At the HSE06 + SOC level, hole carriers in thiogallate-type CdAl₂Se₄ shows a Seebeck coefficient (1e+18 cm⁻³ doping, 900 K) of 785 μV/K, a Seebeck coefficient (1e+19 cm⁻³ doping, 900 K) of 587 μV/K, a Seebeck coefficient (1e+20 cm⁻³ doping, 900 K) of 390 μV/K and a Seebeck coefficient (1e+21 cm⁻³ doping, 900 K) of 198 μV/K. According to r²SCAN, SrZnAsF (space group P4/nmm, #129) (at 300 K) has a κph ∥ a of 4.9 W/(m K), a phonon thermal conductivity along b of 4.9 W/(m K) and a κph ∥ c of 3.0 W/(m K). At the r2SCAN and r2SCAN+rVV10 level, Tl3AsS3 (space group R3m) (remark: signs depend on the cell's orientation) shows an electronic term of the EO tensor element r51 of 1.40 pm/V, an electronic term of the EO tensor element r13 of 1.22 pm/V, an electronic term of the EO tensor element r33 of -0.58 pm/V and an electronic term of the EO tensor element r22 of 0.50 pm/V. At the r²SCAN level, Nb₃Al₃C (space group Fd3̄m, #227) shows an unscreened plasma frequency of 2.7 eV, a root mean square electron velocity on the Fermi surface of 0.31 ×10⁶ m/s, a spin-summed Fermi-level DOS of 0.41 per eV per atom, a λ of 0.53, a λtr of 0.51 and a λtr-weighted median phonon energy of 20 meV. According to r²SCAN, BiMg₂GaO₆ (space group R3, #146) has a NLO coefficient d_powder of 8.55 pm/V, a largest second-harmonic generation d coefficient for all-parallel polarisations of 13.5 pm/V and a nonlinear optical Miller delta δM of 0.184 pm/V. At the HSE06 + SOC level, n-type conduction in Sc₄In₂O₉ (space group P3̄c1, #165) shows a Seebeck coefficient (1e+18 cm⁻³ doping, 600 K) of -494 μV/K, a Seebeck coefficient (1e+19 cm⁻³ doping, 600 K) of -298 μV/K, a Seebeck coefficient (1e+20 cm⁻³ doping, 600 K) of -127 μV/K and a Seebeck coefficient (1e+21 cm⁻³ doping, 600 K) of -44 μV/K. At the r2SCAN+rVV10 level, Ba₂Cu₂ZrSe₅ (space group C2/m, #12) (at 300 K) shows a heat-carrier mean free path (median) of 16 nm, a median phonon group velocity (heat-carrying modes) of 1.9 km s⁻¹ and a median heat-carrier lifetime of 7.6 ps. According to r2SCAN+rVV10 and r2SCAN, MgBe₂Te₃ (space group Cc, #9) has a frequency of the most intense Raman mode of 130 cm^-1, a percentage of the total Raman spectral area in the strongest line of 21, a scattering efficiency of the most intense Raman band of 160 ×10⁻⁹ per cm per sr, a Raman efficiency summed over all modes of 780 ×10⁻⁹ per cm per sr and a mean optical dielectric constant of 6.28. According to r2SCAN+rVV10, ordered Ba₀.₂₅Sr₀.₂₅Ca₀.₅Se (space group P2/m, #10) (at 600 K) has a κph ∥ a of 2.5 W/(m K), a phonon thermal conductivity along b of 2.8 W/(m K) and a κph ∥ c of 2.5 W/(m K). According to r2SCAN+rVV10, ordered Mg₀.₅Cd₀.₅Se (space group R3m, #160) has a specific isochoric heat capacity cv at T = 298 K of 0.319 J/g·K. According to r²SCAN, SrGeO₃ (space group P2₁2₁2₁, #19) has a piezoelectric stress coefficient e33 maximized over crystal orientation of 0.11 C/m2, a maximum d33 over all directions of 1.6 pC/N, a largest shear piezoelectric strain coefficient of 3.8 pC/N, a hydrostatic charge coefficient dh (absolute value) of 0.0 pC/N, a largest longitudinal piezoelectric voltage constant of 17.8 mV m/N and a max. coupling kt² of 0.1 %. According to r²SCAN, MgAs2 (space group I4122) (at 600 K) has a heat-carrier mean free path (median) of 30 nm, a median phonon group velocity (heat-carrying modes) of 2.1 km s⁻¹ and a median heat-carrier lifetime of 13 ps.